First-principles data

1. NbAg3Se2Te2 (Cmm2, orthorhombic): GGA-PBEsol formation energy from the elements -0.30 eV per atom
2. Nb4Si3GeS4 (I-42m, tetragonal): HSE06+D3(BJ) (remark: doubtful: it includes the strain energy of another functional's geometry) formation energy from the elements -0.89 eV per atom
3. Ni3Mo (R-3m, rhombohedral): LDA (remark: doubtful: it includes the strain energy of another functional's geometry) formation energy from the elements 0.15 eV per atom
4. IrKO2 (P63/mmc, hexagonal): GGA-PBEsol (remark: doubtful: two programs disagree under PBEsol) formation energy from the elements -0.99 eV per atom
5. SrZrNi2 (P4/mmm): MS0 formation energy from the elements -0.11 eV per atom
6. BeMg2CdTe4 (P-42m): GGA-PBEsol formation energy from the elements -0.56 eV per atom
7. SrAl2B2O7 (R32): GGA-PBEsol formation energy from the elements -2.87 eV per atom
8. Cu2Ca2SbAs (P-6m2, hexagonal): GGA-PBEsol formation energy from the elements -0.73 eV per atom
9. InCd2AgS4 (I-42m, tetragonal): LDA formation energy from the elements -0.59 eV per atom
10. In3AuTi4 (P4/mmm, tetragonal): SevenNet-l3i5 (machine-learned potential) formation energy from the elements -0.25 eV per atom
11. Zn2Sn2S3Se (P3m1, trigonal): HSE formation energy from the elements -0.52 eV per atom
12. Sn8RuMn3 (P422, tetragonal): r²SCAN formation energy from the elements -0.04 eV per atom